DFT results

## Fe5Ge (iron germanide) (space group P-3m1), (11-20) surface, t_film = 4.0 Å
HSE06 hybrid DFT results
calculated electronic band gap: 0.00 eV

## Au8Ag3 intermetallic (space group C2/m)
GGA-PBEsol results
bulk modulus B0: 159 GPa